Simulation summary

Compound	Space group	System	Theory	Fault-induced potential step ΔV (electron potential energy), crossing towards the cation face [eV]
beryllium selenide (BeSe)	F-43m, cubic	coherent twin interface on the (111) plane, a rotation twin	HSE06 on r2SCAN geometries	-0.004